First-principles data

* CaIn2Pb in P4/mmm, No. 123: LAK density of states within about 0.2 eV of the Fermi energy 0.432 states/eV per atom, mean carrier speed at the Fermi energy 8.258 10⁵ m/s
* TaMnCu6 in P4/mmm, No. 123, lattice fixed to that of TaMnNi6: HSE06 density of states within about 0.2 eV of the Fermi energy 0.345 states/eV per atom, spin polarization near EF -5.61 %, largest local spin magnetic moment μ_spin 4.207 μB
* Ru2CuAl in P2/m, No. 10: LDA density of states within about 0.2 eV of the Fermi energy 0.967 states/eV per atom
* LaLu5IrSe2 in Amm2: r2SCAN density of states within about 0.2 eV of the Fermi energy 0.705 states/eV per atom
* HoNi3B2 in P6/mmm, No. 191: r2SCAN (remark: not the ground state; doubtful) density of states within about 0.2 eV of the Fermi energy 1.287 states/eV per atom
* Sn3CuO4 in Amm2, No. 38: r2SCAN density of states within about 0.2 eV of the Fermi energy 0.218 states/eV per atom
* RuNiCu in Imm2, No. 44, at 5 gigapascals: LDA density of states within about 0.2 eV of the Fermi energy 1.394 states/eV per atom, mean carrier speed at the Fermi energy 2.179 10⁵ m/s
* NbOs3 in Pm-3m, No. 221: r2SCAN density of states within about 0.2 eV of the Fermi energy 0.997 states/eV per atom, mean carrier speed at the Fermi energy 5.119 10⁵ m/s, modulus of rigidity (Hill average) 180.1 GPa, Young's modulus E in the Hill approximation 460.1 GPa, elastic stiffness coefficient c12 255.4 GPa, elastic stiffness coefficient c44 218.8 GPa
* Fe5RhNi2 in I4/mmm, No. 139, lattice fixed to that of Fe5RhPt2: r2SCAN density of states within about 0.2 eV of the Fermi energy 0.958 states/eV per atom, spin polarization near EF -67.79 %, largest local spin magnetic moment μ_spin 3.081 μB
* NbMo7 in P4/mmm, No. 123, at 5 gigapascals: LDA density of states within about 0.2 eV of the Fermi energy 0.549 states/eV per atom
* Mo4WAl in C2/m, No. 12: r2SCAN density of states within about 0.2 eV of the Fermi energy 0.518 states/eV per atom
* rhombohedral bismuth in R-3m, No. 166, +1.5% axial strain along [11-20] at fixed cross-section: r2SCAN (remark: doubtful: the k-mesh, or the interpolation on it, may be too coarse) density of states within about 0.2 eV of the Fermi energy 0.075 states/eV per atom
* Al3NiPt in P3m1: GW (G₀W₀@PBE) density of states within about 0.2 eV of the Fermi energy 0.210 states/eV per atom
* La2AgAuIn4 in Amm2, No. 38: LDA density of states within about 0.2 eV of the Fermi energy 0.478 states/eV per atom
* Heusler TiFe2Ga, ε_biax = +1.5% in the (001) plane: r2SCAN (remark: doubtful: the cells may differ in a second way, such as a distortion that only some of them made, so their differences needn't come from the stated change) density of states within about 0.2 eV of the Fermi energy 0.947 states/eV per atom
* IrCu4Ag in P3m1, No. 156, +3% axial strain along [11-20] at fixed cross-section: BEEF-vdW (remark: doubtful: the average over energy may be far from the value at the Fermi level itself, and can even change the other way) density of states within about 0.2 eV of the Fermi energy 0.584 states/eV per atom
* Rh5Ag in Cmmm: r²SCAN+rVV10 density of states within about 0.2 eV of the Fermi energy 1.642 states/eV per atom
* Nb2Ti4Ta3 in P-3m1, No. 164, lattice fixed to that of Nb2Ti4Mo3: r2SCAN density of states within about 0.2 eV of the Fermi energy 1.528 states/eV per atom
* V2MoO6 in P-31m: vdW-DF2 density of states within about 0.2 eV of the Fermi energy 0.388 states/eV per atom, spin polarization near EF 85.16 %, largest local spin magnetic moment μ_spin 1.367 μB
* Y3C in R-3m, No. 166, at 1 gigapascals: optB88-vdW density of states within about 0.2 eV of the Fermi energy 1.085 states/eV per atom, mean carrier speed at the Fermi energy 1.912 10⁵ m/s
* Hf2SnS4Te2 in P3m1, No. 156: HSE12s density of states within about 0.2 eV of the Fermi energy 0.133 states/eV per atom
* HfFe2In in P4/mmm, No. 123, lattice fixed to that of TiFe2In: WC density of states within about 0.2 eV of the Fermi energy 0.960 states/eV per atom, mean carrier speed at the Fermi energy 1.823 10⁵ m/s, spin polarization near EF -79.84 %, largest local spin magnetic moment μ_spin 0.595 μB
* alpha-Sr2VO4 in I4/mmm, No. 139, ε_biax = -1% in the (100) plane: r2SCAN density of states within about 0.2 eV of the Fermi energy 0.294 states/eV per atom, spin polarization near EF 96.65 %, largest local spin magnetic moment μ_spin 0.991 μB, E_strain 2.578 meV atom⁻¹, half-trace of the in-plane stress tensor (compression negative) -2.882 GPa
* Co2NiIn2 in R3m, No. 160: LDA density of states within about 0.2 eV of the Fermi energy 1.411 states/eV per atom, spin polarization near EF -67.34 %, largest local spin magnetic moment μ_spin 1.410 μB
* 1T-palladium diselenide: PBEsol density of states within about 0.2 eV of the Fermi energy 0.410 states/eV per atom, mean carrier speed at the Fermi energy 5.730 10⁵ m/s
* CoAg3Cu4 in P2/m, No. 10: PBEsol density of states within about 0.2 eV of the Fermi energy 0.594 states/eV per atom, spin polarization near EF -49.74 %, modulus of rigidity (Hill average) 52.37 GPa, Young's modulus E in the Hill approximation 140.6 GPa, largest local spin magnetic moment μ_spin 1.570 μB, ν (Hill average) 0.343
* Rh2AgGe in Fm-3m, No. 225: LDA density of states within about 0.2 eV of the Fermi energy 0.423 states/eV per atom, mean carrier speed at the Fermi energy 4.834 10⁵ m/s
* NbSn2S5Se in P3m1, No. 156, ε_[11-20] = -2.25%, uniaxial: r2SCAN density of states within about 0.2 eV of the Fermi energy 0.251 states/eV per atom
* ZrTaRu2 in P4/mmm, +2.4% uniaxial strain along [100], other dimensions held: PBEsol density of states within about 0.2 eV of the Fermi energy 0.923 states/eV per atom, mean carrier speed at the Fermi energy 3.096 10⁵ m/s, E_strain 10.06 meV atom⁻¹, σ (uniaxial, tension positive) 7.858 GPa
* germane (GeH4) in Pmma, No. 51: LDA density of states within about 0.2 eV of the Fermi energy 0.144 states/eV per atom
* Fe3In in Pm-3n, No. 223, lattice fixed to that of Fe3Cd: PBEsol density of states within about 0.2 eV of the Fermi energy 0.567 states/eV per atom, spin polarization near EF -23.93 %, largest local spin magnetic moment μ_spin 2.383 μB
* Hf2ZrTiN4 in C2/m, No. 12, ε_biax = +1.5% in the (100) plane: SCAN density of states within about 0.2 eV of the Fermi energy 0.367 states/eV per atom